Formula, Space group, Case, Theory, Result
NaLiSrSiO₄, "I4̄, tetragonal", -2% biaxial strain in the (001) plane, HSE, calculated energy band gap 6.5 eV
Li3SeO4F, P-43m, -, HSE, average volume per atom 11 Å^3/atom
Cs2Bi2O5, P1, -, evGW0@r2SCAN, "calculated direct gap E_g,dir 3.479 eV"
LaGa₄, "I4/mmm, tetragonal", -, GGA-PBEsol, heat of formation -0.5 eV per atom
alpha-LiAlO2, R-3m, -, vdW-DF-C09, calculated energy band gap 6.1 eV
TaMoGe₂Si₂, "Amm2, orthorhombic", -, r2SCAN+SOC, average volume per atom 15 Å^3/atom
ZrAg₅, "P4/mmm, tetragonal", -, PET-OMAD-S (machine-learned potential), average volume per atom 17 Å^3/atom
MgCd2STe2, Cm, -, LDA, calculated energy band gap 1.0 eV